Calculated properties

According to r2SCAN, In4 O5 W1 (space group P1̄) (remark: the magnetic order is undecided) has a net magnetic moment μ of 0.02 μB per atom. At the r2SCAN+D4 level, Bi2 Po1 Te2 (space group R3̄m) shows a net magnetic moment μ of 0.00 μB per atom. At the r2SCAN level, Ga2 Ge1 Ni3 (space group C2/m) shows a formation energy of -0.33 eV per atom. At the r2SCAN+rVV10 level, Cl7 Sb1 Zn1 (space group P1̄) shows a volumetric mass density of 3.22 g cm⁻³, an E_hull (compound itself excluded from the hull) of -1 meV per atom and a crystal binding energy relative to isolated atoms of 2.60 eV per atom. At the r2SCAN level, FeNiSi (space group Pnma) shows a maximum magnetic moment on an individual atom of 2.32 Bohr magnetons, a saturation magnetisation μ_0M_s of 0.00 T, an unsigned degree of spin polarisation at EF of 0.00 % and an E(lowest non-FM order) − E(FM) of -18 meV per magnetic atom. At the r2SCAN+U level, K3 O6 V2 (space group I4/mmm) shows an E(lowest non-FM order) − E(FM) of -55 meV per magnetic atom. According to r2SCAN, Ir1 Mn7 (space group Fm3̄m) has a calculated bandgap energy of 0.00 eV. At the r2SCAN level, Au3AlO4 (space group P-1) shows a volume of 12.9 A^3/atom. At the r2SCAN+U level, O4 Ti1 V2 (space group Cm) shows a volume of 11.1 A^3/atom. At the r2SCAN level, Ba2 O6 Pb1 W1 (space group Fm3̄m) shows a volumetric mass density of 7.72 g cm⁻³, an E_hull (compound itself excluded from the hull) of 103 meV per atom and a crystal binding energy relative to isolated atoms of 5.70 eV per atom. According to r2SCAN+rVV10, Fe2 Nb1 Sb1 (space group Fm3̄m) has a volumetric mass density of 9.32 g cm⁻³, an E_hull (compound itself excluded from the hull) of 248 meV per atom, a crystal binding energy relative to isolated atoms of 4.81 eV per atom and a density of states at the Fermi level of 0.49 per eV per atom. According to r2SCAN, Au2 S2 Sr1 (space group I4₁/amd) has a volumetric mass density of 7.42 g cm⁻³, an E_hull (compound itself excluded from the hull) of 2 meV per atom and a crystal binding energy relative to isolated atoms of 3.96 eV per atom. According to r2SCAN, half-Heusler MnPtSb has a calculated bandgap energy of 0.00 eV. At the r2SCAN level, Mn1 N5 Zr3 (space group P2/m) shows a net magnetic moment μ of 0.00 μB per atom. According to r2SCAN+U, Mo1 O5 V2 (space group P2/c) has an E_hull (compound itself excluded from the hull) of 55 meV per atom. According to r2SCAN, Ga2Ge2Te (space group I41/amd) has a G-modulus of 36 GPa and a modulus of elasticity of 88 GPa. According to r2SCAN, Ge3 La2 V2 (space group Cmmm) has a formation energy of -0.38 eV per atom. According to r2SCAN, MnCoAl2 (space group Cmcm) has a volumetric mass density of 5.29 g cm⁻³, an E_hull (compound itself excluded from the hull) of 129 meV per atom, a crystal binding energy relative to isolated atoms of 4.09 eV per atom and a density of states at the Fermi level of 0.30 per eV per atom. According to r2SCAN+rVV10, NaCdAs (space group Pnma) has a volumetric mass density of 5.23 g cm⁻³, an E_hull (compound itself excluded from the hull) of -111 meV per atom and a crystal binding energy relative to isolated atoms of 2.34 eV per atom. At the HSE06 level, Ba2 O18 Re1 Sr4 Tc5 (space group I4/mmm) shows a calculated bandgap energy of 1.80 eV. At the r2SCAN+U level, Cu1 O2 Pd1 (space group Fmmm) shows a bulk elastic modulus of 172 GPa. At the HSE06 level, B2 Be3 C1 (space group Pnma) shows a calculated bandgap energy of 1.21 eV. At the r2SCAN+rVV10 level, Ba1 Sb2 Sn2 (space group R3̄m) shows a volume of 34.0 A^3/atom. According to r2SCAN, α-TiO (space group C2/m) (remark: the magnetic order is undecided) has a net magnetic moment μ of 0.00 μB per atom.